DFT results

Pt segregated at the Σ5 (210)[001] symmetric tilt grain boundary in bcc Mo (Mo substitutional site, 0.3 Å off the boundary plane, 1 solute/0.89 nm²) was studied in r²SCAN (remark: this method missed its lab check), where its energy change on moving the solute from a substitutional site in bulk Mo to the segregation site equals -1.20 eV.
A Zn atom (bonded to 4 O; 2.83 Å from the defect) at interstitial H (charge -1; as a hydroxyl; nearest metals Zn at 2.2 Å, Zn at 2.4 Å, Ga at 2.4 Å, Zn at 2.7 Å and Zn at 2.8 Å) in non-crystalline In–Ga–Zn oxide with [In]:[Ga]:[Zn] = 1:3:6 was studied in r²SCAN (remark: such values missed their lab check; a learned potential made the glass; metals trap two of the electrons, and in HSE06 such forms are almost never as stable as charge +1; includes a lasting rearrangement of the glass), where its zinc-67 quadrupolar coupling C_Q equals 33.9 MHz and its EFG asymmetry parameter η equals 0.45.
A surface Hf atom (bonded to 6 O, and to I of the adsorbate; 1.3 Å below the adsorbate-free surface's top heavy atom; one of 4 alike) beside reacted SiI4 (split into I3Si (on Hf and O) and I (on Hf)) on clean (-111)-oriented monoclinic HfO2 surface (surface concentration Γ = 0.76 nm⁻²) was studied in PBEsol ΔSCF on r2SCAN+rVV10 geometries (remark: its lab check passed, but had no case like this; its calibration, in a metal, may not carry over; other products may be lower; less sure for a transition metal in a compound), where its Hf 4f7/2 core ionization energy (relative to the vacuum level of the surface with no adsorbate, calibrated using one experimental peak) equals 21.16 eV.
The etch step (*Si)SiCl3 + *Ge-Cl → *Si-*Ge + SiCl4(g), where the two that stay were already bonded before the step (SiCl4 leaving, with a neighbour's Cl; once the site has reacted with 2 HCl) on Si0.5Ge0.5(100)-2×1 with one Cl saturating the dangling bond of each dimer atom (at the Si initially coordinated to three Cl (2.04, 2.04, 2.04 Å) and one Si (2.38 Å), cleavage of its 2.38 Å bond, 1.22 nm² surface cell) was studied in RPBE//r2SCAN+rVV10 (remark: r2SCAN+rVV10 missed its lab check on barriers; includes the strain of a crowded layer; one random arrangement of the alloy), where its activation energy equals 0.75 eV.
The etch step (*O)(*Si)(*SiCl)SiCl + HCl(g) → (*O)(*Si)SiCl2 + *SiHCl (HCl breaking the Si-Si dimer bond; O inserted in one of its back bonds) on dimerized Si(100)-(2×1) with one terminal Si-Cl bond per dimer atom (simulation box with 1.18 nm² in-plane area) was studied in RPBE//r2SCAN+rVV10 (remark: not checked against measurements), where its binding energy of the reactant to the surface (negative if bound) equals 0.04 eV and its reaction energy ΔEr (product relative to isolated reactants) equals 0.36 eV.
NH2 on Ir(111) in the presence of preadsorbed Cp (1.2 × 10¹⁴ cm⁻²) (slab area 1.61 × 10⁻¹⁴ cm² per cell) was studied in rev-vdW-DF2, where its shortest N–Ir bond length between adsorbate and surface equals 2.10 angstrom and its intra-adsorbate N–H bond length equals 1.02 angstrom.
Within r²SCAN, wurtzite GaN with Mg on 16.7% of the cation sites and Hf on 16.7% of the cation sites ((0001) film at 0% biaxial strain, one quasi-random Ga32Mg8Hf8N48 cell, single domain) (remark: not checked against measurements) is found to have an elastic stiffness C11 of 286 GPa, an elastic stiffness C12 of 128 GPa, an elastic stiffness C13 of 109 GPa, an elastic stiffness C33 of 253 GPa and an elastic stiffness C44 of 80 GPa.
Within r2SCAN on HSE06 geometries, Cu on Hf's site in HfSiO4 (I41/amd) (charge 0, spin 3/2, about Cs symmetry, nucleus: O with 1 Si at 1.62 Å, 1 Cu at 2.18 Å and 1 Hf at 2.21 Å, 2.18 Å from the atom with the most spin, mean of 2 alike) (remark: a lower, rearranged state exists; the ground state is unsure) is found to have a ¹⁷O nuclear quadrupole coupling e²Qq/h of 3.65 MHz and a Voronoi spin population of the atom of 0.084 electrons.
A substitutional Fe impurity at the Si site in 3C-SiC (F-43m, cubic) (3C polytype, charge +2, spin 1, about Td symmetry, nucleus: Si with 4 C at 1.88 to 1.89 Å, 5.34 Å from the atom with the most spin, mean of 12 alike) was studied in PBEsol on HSE06 geometries (remark: may be spin-contaminated), where its Voronoi spin population of the atom equals 0.000 electrons.
Within HSE06, a substitutional Li impurity at the Ga site in monoclinic Ga2O3 (charge 0, spin 1, on the Ga site with 4 O at a mean 1.84 Å, about C1 symmetry, nucleus: Ga with 6 O at 1.93 to 2.06 Å, 2.02 Å from the atom with the most spin, mean of 2 alike) (remark: the isotropic part lacks core polarization) is found to have a gallium-69 hyperfine parameter along the principal axis of weakest coupling of -32.0 MHz, a gallium-69 hyperfine parameter along the principal axis of second-strongest coupling of -32.2 MHz and a ⁶⁹Ga principal hyperfine coupling constant (largest in magnitude) of -33.3 MHz.
Within DD-PBE0 on HSE06 geometries, a substitutional Ge impurity at the Si site neighboring a substitutional C impurity at the Si site in β-Si3N4 (charge +1, spin 1/2, about C1 symmetry, nucleus: Ge with 4 N at 1.80 to 1.90 Å, part of the defect, 3.34 Å from the atom with the most spin) (remark: the isotropic part lacks core polarization) is found to have a ⁷³Ge isotropic HF parameter a of 1.44 MHz and a b(⁷³Ge) (hyperfine tensor with A∥ = a + 2b) of -0.10 MHz.
Within r2SCAN+rVV10, a shorted capacitor of wurtzite Al0.67Sc0.33N (0001) on Pt(111) and under Nb-ended NbN(111) (8 cation planes thick, ordered alloy with zigzag chains of the rarer cation, fcc Pt and rock-salt NbN strained to fit the film, abrupt single-domain model, polarized toward the top interface, at the interface that the polarization points toward) (remark: not checked against measurements; the top electrode is strained by up to 5.0%) is found to have a number of contacts per unit area between film Sc and electrode Nb atoms of 10.9 per nm², a shortest distance from a film scandium atom to an electrode niobium atom of 3.05 angstrom and an average Sc(film)–Nb(electrode) contact distance of 3.11 angstrom.